Calculated properties

crystal	system	functional	remark	BE(Ir 4f7/2) relative to the Fermi edge with single-line experimental calibration [eV]	Ir 4f7/2 chemical shift referenced to the substrate's own Ir 4f7/2 line [eV]
(2×2) phase of fcc-site O on Ir(111) at 1/4 ML coverage	surface Ir atom (bonded to 9 Ir, and to Cl of the adsorbate; 1.2 Å below the adsorbate-free surface's top heavy atom; one of 3 alike) beside reacted SnCl4 (split into ClSn (on Ir) and 3 × Cl (on Ir)), adsorbate coverage of 0.98 per nm²	RPBE ΔSCF on r2SCAN+rVV10 geometries	its lab check passed, but had no case like this; other products may be lower	60.51	-0.30